Compound & Space group & System & Functional & Remark & Result \\
\hline
GaN & - & lithium replacing gallium adjacent to a vacant nitrogen site (Li_{Ga}–Va_{N}), N↑ − N↓ equivalent to 0 μB at q = +1 and 1 μB at q = 0 & r2SCAN meta-GGA & one charge is never the lowest (negative U); such energies were too low in their lab check & vertical PL energy, conduction band electron captured by the defect at q = +1 0.63 eV; vertical photoionization energy for hole emission from charge state +1 1.74 eV \\
monoclinic HfO₂ & P2₁/c & interstitial lithium (Liᵢ), N↑ − N↓ equivalent to 0 μB at q = +1 and 1 μB at q = 0 & r2SCAN meta-GGA & one charge is never the lowest (negative U); the host also self-traps holes; such energies were too low in their lab check & classical (Franck-Condon) emission energy for radiative hole capture at charge 0 3.74 eV \\
beta-Si₃N₄ & - & arsenic replacing nitrogen (As_{N}), 3-fold Si-coordinated N site, mean distance 1.74 Å, total magnetic moment 1 μB for q = +1 and 0 μB for q = 0, metastable configuration for q = +1 & DD-r2SCAN & one charge is never the lowest (negative U); such values missed their lab check & vertical PL energy, conduction band electron captured by the defect at q = +1 4.06 eV; E_abs for electron photoemission to the conduction band from q = 0 (vertical) 6.63 eV; classical (Franck-Condon) emission energy for radiative hole capture at charge 0 0.32 eV; vertical photoionization energy for hole emission from charge state +1 2.89 eV \\
low quartz (SiO₂) & - & carbon replacing oxygen (C_{O}), N↑ − N↓ equivalent to 1 μB at q = -1 and 0 μB at q = -2 & DD-r2SCAN & such values missed their lab check & vertical PL energy, conduction band electron captured by the defect at q = -1 0.48 eV; E_abs for electron photoemission to the conduction band from q = -2 (vertical) 4.81 eV; classical (Franck-Condon) emission energy for radiative hole capture at charge -2 5.77 eV; vertical photoionization energy for hole emission from charge state -1 10.10 eV \\
4H-SiC & P63mc & Ir on Si's site, on the hexagonal site of Si, net spin 1 μB at charge 0 and 2 μB at charge -1 & HISS & such values missed their lab check & vertical PL energy, conduction band electron captured by the defect at q = 0 0.77 eV; E_abs for electron photoemission to the conduction band from q = -1 (vertical) 1.43 eV; classical (Franck-Condon) emission energy for radiative hole capture at charge -1 2.25 eV; vertical photoionization energy for hole emission from charge state 0 2.91 eV \\
Si & - & substitutional iron (Fe_{Si}), N↑ − N↓ equivalent to 4 μB at q = 0 and 5 μB at q = -1 & HISS & the spin is unsure; such values missed their lab check & vertical PL energy, conduction band electron captured by the defect at q = 0 0.84 eV; E_abs for electron photoemission to the conduction band from q = -1 (vertical) 1.01 eV; classical (Franck-Condon) emission energy for radiative hole capture at charge -1 0.41 eV; vertical photoionization energy for hole emission from charge state 0 0.58 eV \\
m-ZrO₂ & - & rhodium replacing zirconium (Rh_{Zr}), N↑ − N↓ equivalent to 1 μB at q = 0 and 0 μB at q = -1 & HISS & the host also self-traps holes; such values missed their lab check & classical (Franck-Condon) emission energy for radiative hole capture at charge -1 1.29 eV; vertical photoionization energy for hole emission from charge state 0 3.03 eV \\
beta-Ga2O3 & C2/m & Tc on Ga's site, on the Ga site with 6 O neighbours at a mean 2.00 Å, net spin 2 μB at charge +2 and 3 μB at charge +1 & DD-r2SCAN & the host also self-traps holes; such values missed their lab check & classical (Franck-Condon) emission energy for radiative hole capture at charge +1 0.25 eV; vertical photoionization energy for hole emission from charge state +2 2.30 eV \\
c-In₂O₃ & - & phosphorus replacing oxygen (P_{O}), N↑ − N↓ equivalent to 1 μB at q = +4 and 0 μB at q = +3 & HISS & it has rearranged away from the named sites; one charge is never the lowest (negative U); such values missed their lab check & vertical PL energy, conduction band electron captured by the defect at q = +4 0.62 eV; E_abs for electron photoemission to the conduction band from q = +3 (vertical) 2.90 eV \\